Computed values

## Nb substituting for Ti at the 180° domain wall on (110) in tetragonal PbTiO$_3$, strained to match SrTiO$_3$ in a and b, defect carrying charge +1 at (0.5, 0.5, 0.5) in units of the non-polar parent's lattice vectors, sheet density of one defect per 91 Å² of wall
r²SCAN on r²SCAN+rVV10 geometries results
remark: not checked against measurements; uncorrected for its images' field, which can attract the wall
binding energy to the wall (positive if they attract): 0.061 eV
size of its energy difference between the two domains: 0.000 eV